crystal; system; functional; remark; result
tBuOH adsorbed on bare Cu(111); molecular adsorption, coverage 1.14 nm⁻²; vdW-DF2; the same calculation in r2SCAN+rVV10 missed its lab check; adsorbate binding energy Eb (more negative = stronger binding) -0.45 eV
Rh(acac)3 on the H-covered Rh(111) surface (H coverage 5.1 nm⁻²); 1.57 nm² cell, acac: acetylacetonate; r²SCAN+rVV10//rev-vdW-DF2; "the same calculation in rev-vdW-DF2 missed its lab check on clean surfaces; the slab's lower magnetic state isn't used"; "adsorption energy ΔE_ads (exothermic negative) -3.19 eV; ΔE_ads relative to the clean surface (positive = weaker adsorption) 0.08 eV"
HCOOH adsorbed on Ru(0001) precovered with 1.9 (EtCp) per nm²; 1.59 nm² cell; RPBE//rev-vdW-DF2; the same calculation in rev-vdW-DF2 missed its lab check on clean surfaces; adsorption energy ΔE_ads (exothermic negative) 0.10 eV
Hf(NEtMe)4 adsorbed on W(110), with half a layer of O in threefold hollows (2×1); molecular adsorption, coverage 0.59 nm⁻²; r²SCAN+rVV10; "not checked against measurements; partly dissociated, with a bond stretched by over 18%; at best metastable, as a reacted form is lower in r2SCAN+rVV10"; adsorbate binding energy Eb (more negative = stronger binding) -2.63 eV
GaEt3 adsorbed on hydroxylated β-Ga2O3(010), with 5.8 terminal OH and 5.8 bridging OH per nm²; molecular adsorption, coverage 0.73 nm⁻²; rev-vdW-DF2//r²SCAN+rVV10; not checked against measurements; adsorbate binding energy Eb (more negative = stronger binding) -1.05 eV
MoO2Cl2 adsorbed on Mo/N-terminated β-Mo2N(001); -; rev-vdW-DF2; this method missed its lab check; "adsorption energy ΔE_ads (exothermic negative) -5.44 eV; formation energy referenced to solid Mo and gas-phase HCl, H2O and H2 -5.95 eV"
ZrCp(NMe2)3 adsorbed on dried amorphous SiO2, with strained, exposed Si and 1.4 free OH per nm²; coverage 0.69 per nm², intact; ωB97M-V//r²SCAN+rVV10; "the same calculation in r2SCAN+rVV10 missed its lab check; partly dissociated, with a bond stretched by over 18%; one small patch, and a learned potential made the glass; the surface is metastable, as it has a lower form; at best metastable, as a reacted form is lower in r2SCAN+rVV10"; adsorbate binding energy Eb (more negative = stronger binding) -3.65 eV
HF on clean amorphous HfO2; molecular adsorption, coverage 0.84 nm⁻²; ωB97M-V//r²SCAN+rVV10; "not checked against measurements; one small patch, and a learned potential made the glass; at best metastable, as a reacted form is lower in r2SCAN+rVV10"; adsorbate binding energy Eb (more negative = stronger binding) -0.79 eV
Al(Me-AMD)(CH3)2 adsorbed on Al/Rh-terminated RhAl(110); Me-amd: N,N'-dimethylacetamidinate; optB88-vdW//rev-vdW-DF2; the same calculation in rev-vdW-DF2 missed its lab check; "adsorption energy ΔE_ads (exothermic negative) -1.72 eV; formation energy referenced to solid Al and gas-phase CH4, NH3 and H2 2.57 eV"
hexafluorobutadiene adsorbed on bare Co(0001); molecular adsorption, coverage 1.19 nm⁻²; vdW-DF2; the same calculation in r2SCAN+rVV10 missed its lab check; adsorbate binding energy Eb (more negative = stronger binding) -0.39 eV
SiH2(NEt2)2 adsorbed on amorphous Al2O3 with 7.2 OH per nm²; coverage 0.45 per nm², intact; HSE06-D3//r²SCAN+rVV10; "not checked against measurements; one small patch, and a learned potential made the glass; the surface is metastable, as it has a lower form"; adsorbate binding energy Eb (more negative = stronger binding) -1.35 eV
HfCp2Cl2 adsorbed on hydroxylated monoclinic ZrO2(-111), with 4.5 bridging OH per nm²; coverage 0.75 per nm², intact; HSE06-D3//r²SCAN+rVV10; "not checked against measurements; partly dissociated, with a bond stretched by over 18%; at best metastable, as a reacted form is lower in r2SCAN+rVV10; a bond of the surface opens"; adsorbate binding energy Eb (more negative = stronger binding) -1.85 eV